Calculated properties

When the reaction O-H* + O-Ti(OtBu)3* → (O)2Ti(OtBu)2* + tBuOH (later ligand exchange; following O-H* + Ti(OtBu)4 → O-Ti(OtBu)3* + tBuOH; the grafted Ti is bonded to one O and one OH of the surface) on hydroxylated anatase TiO2(001), with 4.7 terminal OH per nm² (1.28 nm² cell) is calculated with r²SCAN+rVV10, the zero-point correction to the activation barrier is -0.09 eV and the zero-point correction to the reaction energy (to the separated products) is 0.01 eV. We ran CCSD(T)//ωB97X-D3(BJ) on the gas-phase dissociative ionization e⁻ + Zr(NMe2)(OH)3 → Zr(NMe2)(OH)2 + OH⁺ + 2 e⁻ (remark: not checked against measurements) and found that its thermochemical threshold energy at 0 K is 18.28 eV. When In on Ga's site next to interstitial H in wurtzite GaN [P63mc] (charge +1, atom: N with 1 H at 1.03 Å, 3 Ga at 2.04 to 2.05 Å and 1 In at 2.23 Å, 1.0 Å from the defect) is calculated with r²SCAN ΔSCF (remark: such values missed their lab check), the core-level N 1s binding-energy shift (relative to the perfect crystal) is 1.54 eV, the initial-state part of the N 1s shift (relative to the perfect crystal) is 1.29 eV and the final-state (screening) part of the N 1s shift (relative to the perfect crystal) is 0.25 eV. When the reaction Ga-O + NH3 → Ga-NH2 + H-O of one molecule with one Ga-O bond in non-crystalline Ga2O3 (at one 1.79 Å bond picked for a low transition state and for a low product, with the attacked Ga bonded to 4 O, and the leaving O to 2 Ga at an angle of 103° to the bond) is calculated with r²SCAN+rVV10 (remark: not checked against measurements; a learned potential made the glass; other bonds change too; the search is unsure in glasses with a metal; includes a lasting rearrangement of the glass), the energy of the molecule beside the bond before it reacts (relative to the free gas and the empty glass) is -1.17 eV. We ran HISS on silicon incorporated on the yttrium sublattice in cubic yttrium sesquioxide [Ia-3, #206] (on the Y site with 6 O neighbours at a mean 2.28 Å, net spin 0 μB at charge -1 and 1 μB at charge -2, in a metastable form at charge -1) (remark: it has rearranged away from the named sites; the host also self-traps holes; such values missed their lab check) and found that its vertical emission energy if radiative (hole capture at charge -2) is 4.33 eV. When an extra Mg atom in amorphous W39Si23N38 (relaxed from the largest voids, mean over sites) is calculated with PBEsol on r²SCAN geometries (remark: the same calculation in r2SCAN missed its lab check; a learned potential made the glass; the glass settled further at some sites; a lower path may be missing; single hops understate the barrier to diffusion), the barrier of the easiest single hop is 1.95 eV and the solution energy at the easiest hop's saddle (against bulk Mg) is 0.73 eV. We ran r²SCAN molecular dynamics on the recoil ejection of H from the surface of trigonal α-quartz SiO2 (0001), bare and siloxane-reconstructed, then loaded with HCl at 7.0 per square nanometre (kick along the outward normal to the H atom and not to its ligands, which has 1 H-Cl bond to the surface or its ligands and lies 0.05 Å below the highest atom, 1.44 nm² cell at 0 K, one trajectory after a recoil of 6.211 eV, the departing fragment being the kicked atoms with any ligands that hung on them, less any that have broken away) and found that its greatest force pulling the departing fragment back is 0.12 eV/Å and its rise of the departing fragment at the greatest force is 0.03 Å. We ran LAK on r²SCAN geometries on SnO2 (P42/mnm) with Se on 1.04% of the O sites (5.7×10²⁰ cm⁻³) (periodic array of neutral dopants, at the undoped r2SCAN lattice, site symmetry m, no spin-orbit coupling) (remark: not checked against measurements; another form is close in energy, and other methods may prefer it) and found that its calculated mean energy of the lowest Se p level in the gap (above the valence band edge) is 0.21 eV, its calculated bottom of the lowest Se p level in the gap (above the valence band edge) is 0.20 eV, its calculated top of the lowest Se p level in the gap (above the valence band edge) is 0.23 eV, its filling of the lowest Se p level in the gap is 100 % and its share on Se of the lowest Se p level in the gap is 25 %. We ran LAK on r²SCAN geometries on a Zn atom (neighbours O at 1.94, 1.95 and 1.98 Å; H at 1.64 Å; nearest metal Zn at 2.59 Å; 1.64 Å from the defect) at interstitial H (charge -1; as H on metal; nearest metals Zn at 1.6 Å, Zn at 1.7 Å, Zn at 2.4 Å, Zn at 2.4 Å and Zn at 3.0 Å) in Ga-Zn-O in the amorphous phase (Ga:Zn at. ratio 1:5) (remark: such values missed their lab check; a learned potential made the glass; usually not the lowest form at this charge) and found that its quadrupole coupling C_Q of ⁶⁷Zn is 15.1 MHz and its field-gradient asymmetry η is 0.18. When O out-diffusion at Si-terminated NbSi2(10-12) (the most weakly bound atom of an adsorbed layer of 4.9 O atoms/nm² (5 per cell), with the others left on the surface, from its most stable site 2.15 to 4.3 Å deep to that up to 2.15 Å deep) is calculated with RPBE on rescaled rev-vdW-DF2 geometries (remark: not checked against measurements; not the effective barrier, as the route passes a lower minimum that would trap the atom), the energy of the saddle point relative to the starting site (without zero-point energy) is 0.76 eV. We ran PBE0-D3(BJ)//ωB97X-D3(BJ) on the gas-phase abstraction Ru(cymene)(tmm) + F → Ru(cyclo[C(C(CH3)2)CHCHC(CH3)CHCH])(tmm) + HF (cymene: p-cymene, tmm: trimethylenemethane) (remark: the same calculation in ωB97M-V missed its lab check on activation energies) and found that its activation enthalpy at 298 K (from separated reactants, doublet path) is -155.8 kJ/mol. We ran LDA on sphalerite-structure AlN:Fe (8.33 at.% of cations) (stress-free, one quasi-random Al44Fe4N48 cell) (remark: not checked against measurements) and found that its energy relative to the wurtzite phase is 34.3 meV per formula unit. We ran HSE06 on r²SCAN geometries on an O atom (bonded to 1 In and 2 Ga at 1.80 to 2.17 Å) in In-Ga-O in the amorphous phase (In:Ga at. ratio 1:5) (defect-free, quenched sample 4) (remark: such values missed their lab check; a learned potential made the glass) and found that its quadrupole coupling C_Q of ¹⁷O is -4.74 MHz. When an O atom (bonded to 2 In and 2 Zn; 2.84 Å from the defect) at interstitial H (charge -1; as H on metal; nearest metals Zn at 1.7 Å, In at 1.9 Å, Zn at 2.6 Å, In at 3.2 Å and In at 3.3 Å) in amorphous indium gallium zinc oxide with an atomic ratio of In:Ga:Zn = 5:1:3 is calculated with r²SCAN (remark: not checked against measurements; a learned potential made the glass; usually not the lowest form at this charge; includes a lasting rearrangement of the glass; without the cell's charged background, about 0.2 eV higher per unit of positive charge; with the core hole its sign may differ), the initial-state O 1s binding-energy shift (relative to its element's mean in the defect-free film) is -0.42 eV and the initial-state O 1s binding-energy shift (relative to the same atom without the defect) is -0.16 eV. We ran rev-vdW-DF2 on IrCl3* → IrCl2* + Cl* on Ir(111) precovered with 21.3 B/nm² (1.03 nm² cell) (remark: this method missed its lab check on clean surfaces' barriers; the barrier may be too high, as the path starts above the reactants' lowest state; the saddle has no imaginary mode on a rigid slab; the surface itself rearranges; the search may have missed a lower arrangement of the layer; the clean surface's value is doubtful) and found that its energy of the transition state less that on the clean surface, both relative to the gas is -0.99 eV. We ran r²SCAN+rVV10 on the reaction O-H* + (O)2Zr(C5H5)(NMe2)* → (O)3Zr(C5H5)* + HNMe2 (later ligand exchange; following O-H* + ZrCp(NMe2)3 → O-Zr(C5H5)(NMe2)2* + HNMe2 and then O-H* + O-Zr(C5H5)(NMe2)2* → (O)2Zr(C5H5)(NMe2)* + HNMe2; the grafted Zr is bonded to three O of the surface) on hydroxylated m-HfO2(001) with 7.6 bridging OH per nm² (1.06 nm² cell) and found that its highest occupied level of the slab (before the step, relative to vacuum) is -5.62 eV, its lowest unoccupied level of the slab (before the step, relative to vacuum) is -2.01 eV, its change in the cell's outward dipole (at the transition state, from the surface before the step) is -0.06 e Å and its Hirshfeld charge of the reacting Hf atom (at the transition state) is 0.90 e. We ran r²SCAN ΔSCF on r²SCAN+rVV10 geometries on a surface Ti atom (bonded to 5 N, and to Al of the adsorbate; 0.1 Å below the adsorbate-free surface's top heavy atom) beside the adsorbed product of the step AlCl3 → AlCl2* + Cl* on bare TiN(100) (coverage 0.86 per nm²) (remark: its lab check passed, but had no case like this; its calibration, in a metal, may not carry over; the product may have lower forms) and found that its core-level Ti 2p3/2 binding energy (from the Fermi level, calibrated to one measured line) is 454.67 eV. When CH3N(CH)CH2* on Al/Ru-terminated RuAl(110) is calculated with optB88-vdW//rev-vdW-DF2 (remark: the same calculation in rev-vdW-DF2 missed its lab check), the formation energy (against CH4(g), NH3(g) and H2(g)) is 2.78 eV. When the gas-phase dissociative electron attachment e⁻ + V(SiMe3)Cl3 → V(SiMe3)Cl2⁻ + Cl is calculated with ωB97M-V//ωB97X-D3(BJ) (remark: not checked against measurements), the thermochemical threshold energy at 0 K is 1.08 eV. When O2* dissociation to 2 O* on PF3/Ru(0001) at a coverage of 2.9 PF3/nm² (1.02 nm² cell) is calculated with harmonic transition-state theory on RPBE//rev-vdW-DF2 (remark: any barrier to entering the layer is left out; the saddle is mainly another motion than the bond's breaking), the log10 of the reaction probability per collision from the gas (300 °C, if the layer doesn't block it) is 0.0. We ran rev-vdW-DF2 on a 2% biaxially compression-strained free-standing 2H-MoS2 monolayer carrying a single Cl adatom (remark: not checked against measurements) and found that its formation energy when neutral (from Cl2 gas) is 0.44 eV. When the reactant complex of the gas-phase abstraction W((CH3)3CN)2(N(CH3)2)2 + CH3 → W(CH3C(CH2)(CH3)N)((CH3)3CN)(N(CH3)2)2 + CH4 (doublet) is calculated with ωB97M-V//ωB97X-D3(BJ) (remark: not checked against measurements), the enthalpy at 298 K relative to the separated reactants is -9.6 kJ/mol. When a C atom (bonded to 2 O and C, and to O of the surface) of intact adsorbed EtCOOH on bare monoclinic ZrO2(-111) (coverage 0.75 per nm²) is calculated with r²SCAN+rVV10 (remark: at best metastable, as a reacted form is lower; a bond of the surface opens), the shortest bond length C-O is 1.33 Å, the longest bond length C-O is 1.50 Å, the bond length C-C is 1.51 Å, the bond length C-O (to the surface) is 1.42 Å and the height above the adsorbate-free surface's top heavy atom is 1.0 Å. We ran r²SCAN on Be on In's site next to O on P's site in zinc-blende InP [F-43m] (charge +2, Cs symmetry, local vibrational mode: the 7th highest of 8 found about its light atoms, in a phonon gap) (remark: its lab check passed, but had no case like this) and found that its isotope shift of the harmonic wavenumber (¹⁸O in place of ¹⁶O at the defect's O) is -1.6 cm-1. When the reaction Ti-O + H2 → Ti-H + H-O of one molecule with one Ti-O bond in non-crystalline SrTiO3 (at one 1.8 Å bond picked as typical, with the attacked Ti bonded to 4 O, and the leaving O to 1 Ti and 4 Sr at angles of 83°, 86°, 106° and 120° to the bond) is calculated with rev-vdW-DF2 on r²SCAN+rVV10 geometries (remark: barely checked against measurements; a learned potential made the glass; other bonds change too; probably about 0.2 eV too low, to judge by coupled cluster on molecules; the search is unsure in glasses with a metal; reducing the cations instead may be far more favourable; the attacked bond doesn't fully break), the transition-state energy (relative to the free gas and the empty glass) is 1.87 eV and the activation barrier (from the molecule's lowest state beside the bond) is 1.96 eV. We ran r²SCAN+rVV10 on r²SCAN geometries on an excess Ni atom in non-crystalline TiSi2O6 (mean over cells' lowest sites) (remark: not checked against measurements; a learned potential made the glass) and found that its transition level above valence band (+2/+1) is 2.12 eV. We ran LAK ΔSCF on r²SCAN geometries on an O atom (bonded to 2 W at 1.99 to 2.11 Å and 1 Hf at 2.04 Å; 2.9 Å from the defect's centre; 1.3 Å outside the electrode's outer plane that the polarization points away from) at N on O's site (1.3 Å outside the electrode's outer plane that the polarization points away from) in a stack of orthorhombic-phase Hf0.5Zr0.5O2 layer contacted on both sides by W(001), with oxygen added at 6.0 atoms nm⁻² (remark: atoms' shifts narrowly missed their lab check; one small model of the interface; the stack has a lower, rebuilt form) and found that its core-level O 1s binding-energy shift (relative to the same atom without the defect) is -0.14 eV. We ran PBEsol on HSE06 geometries on Cd on Ga's site next to Zn on Ga's site in zinc-blende GaP [F-43m] (charge -1, spin 1/2, about Cs symmetry, nucleus: P with 3 Ga at 2.34 to 2.36 Å and 1 Zn at 2.39 Å, 3.69 Å from the atom with the most spin) and found that its net spin on the atom (in its Voronoi cell) is 0.092 electrons. We ran LAK on r²SCAN geometries on a Ga atom (neighbours O at 1.83, 1.87, 1.88 and 2.03 Å; nearest metal Zn at 2.89 Å; 2.4 Å from the defect) at interstitial H (charge +1; as a hydroxyl; nearest metals Ga at 2.4 Å, Ga at 2.4 Å, Zn at 2.5 Å, Zn at 2.6 Å and Zn at 2.9 Å) in Ga-Zn-O in the amorphous phase (Ga:Zn at. ratio 1:1) (remark: such values missed their lab check; a learned potential made the glass) and found that its quadrupole coupling C_Q of ⁷¹Ga is 28.4 MHz and its field-gradient asymmetry η is 0.87. When the reaction Al(C2H5)(Cp)* → Al(C2H5)* + (Cp)* on Al/Rh-terminated RhAl(110) is calculated with harmonic transition-state theory on optB88-vdW//rev-vdW-DF2 (remark: the same calculation in rev-vdW-DF2 missed its lab check on barriers; an adsorbate's ring lies on the surface, and has nearly left its metal), the log10 of the forward rate constant in s⁻¹ (200 °C) is 11.1, the log10 of the forward rate constant in s⁻¹ (300 °C) is 11.5 and the log10 of the forward rate constant in s⁻¹ (400 °C) is 11.8. When 2H-MoTe2 (P63/mmc) substitutionally doped with antimony to 2.6×10²⁰ cm⁻³ (1% of the tellurium sites) (bulk layered crystal, periodic array of neutral dopants, at the undoped r2SCAN+rVV10 lattice) is calculated with r²SCAN on r²SCAN+rVV10 geometries (remark: not checked against measurements), the change from spin-orbit coupling in the Fermi level's depth in the band (undoped host with as many holes in rigid bands) is -0.013 eV. When the reaction Ca-O + NH3 → Ca-NH2 + H-O of one molecule with one Ca-O bond in non-crystalline CaMgSi2O6 (at one 2.44 Å bond picked as typical, with the attacked Ca bonded to 5 O, and the leaving O to 1 Si, 1 Mg and 2 Ca at angles of 90°, 95° and 123° to the bond) is calculated with PBE0-D3(BJ) on r²SCAN+rVV10 geometries (remark: a learned potential made the glass; a higher saddle may lie on the way), the calculated gap of the cell at Γ (at the transition state) is 5.50 eV.